When the Sr<sub>Hf</sub>-H<sub>i</sub> complex in monoclinic HfO<sub>2</sub> in P2<sub>1</sub>/c, No. 14 (net spin 1 μB at charge -2 and 0 μB at charge -3) is calculated with HISS (remark: one charge is never the lowest (negative U); the pair isn't bound at some charges; one vibration describes it poorly; the host also self-traps holes; from an extrapolated curve; such barriers missed their lab check, and real ones can be far lower), the ΔE<sub>b</sub> for hole capture, q = -3 (classical, from potential energy curves along the configuration coordinate) is 0.83 eV.